[N12] La₆NiSn₂ intermetallic (Fm-3m): density of states within about 0.4 eV of the Fermi level = 1.290 states/eV per atom
[TM] Rh₄CoNi₄ intermetallic (I4/mmm), (110) face, 10.8 Å thin film: net magnetic moment = 0.83 μB per atom
[LDA] copper zirconium iodide CuZrI₆ (C2), V(I)[0] (next to 1 Zr), 32-atom supercell (remark: doubtful: the moment doesn't fit the electron count, so bands are partly filled on this k-mesh): computed widest gap near the Fermi level = 1.310 eV, computed gap between filled and empty levels = 0.000 eV
[vdW-DF-C09] BaMgIn₃ intermetallic (I-4m2), (100) face, 7.2 Å thin film (remark: doubtful: it includes the strain energy of another functional's geometry): surface energy = 0.94 J/m²